First-principles data

[r2SCAN] Ge (space group Fd-3m), ordered alloy with Al on 1 of 16 Ge sites, neutral Ge15Al cell of symmetry F-43m (remark: good to about 1 Å³): volume change per Al atom (from the pure host) = 2.2 Å³